PET-OMat-S (machine-learned potential) run on trigonal PdZn2 (P-3m1, trigonal) (remark: without LO-TO splitting) finished: highest-frequency Γ mode without LO–TO splitting = 186 1/cm
PBEsol+SOC run on tetragonal Hf2MnFeRu4 (I4/mmm, tetragonal) finished: mean density of states in a window of roughly ±0.2 eV centred on EF = 0.711 states/eV per atom, maximum site-projected spin moment = 3.282 μB, largest single-atom μ_orb (magnitude) = 0.096 μB
DFT-LDA run on orthorhombic Hf2ZrTiN2 (Amm2, orthorhombic) finished: mean density of states in a window of roughly ±0.4 eV centred on EF = 0.498 states/eV per atom
r²SCAN run on orthorhombic Cu2SnTe3 (Imm2, orthorhombic), at 4.5 GPa finished: volume per atom = 26.7 Å³ per atom
r²SCAN run on tetragonal Hf2PtNiGe2 (P-4m2, tetragonal) finished: electron effective mass m* = 0.67 m_e
GGA-PBEsol run on tetragonal WPtNi (P4/nmm, tetragonal) finished: incompressibility = 267 GPa
DFT-LDA run on tetragonal SrMg5N2Sb2 (I4/mmm, tetragonal) finished: modulus of rigidity (Hill average) = 60.50 GPa, Hill Young's modulus EH = 145.2 GPa, largest normal-mode wavenumber at the simulation cell's Brillouin-zone center = 497.7 1/cm, Poisson's ratio νH in the Hill approximation = 0.200, longitudinal sound speed in the polycrystalline material = 5.953 km s⁻¹, vt (polycrystal) = 3.645 km s⁻¹
r²SCAN run on orthorhombic Sr2Ni2Si5Ge (Amm2, orthorhombic), at 4 GPa finished: longest Si–neighbour distance in the first coordination sphere = 2.523 Å, dilatation ΔV/V = -3.855 %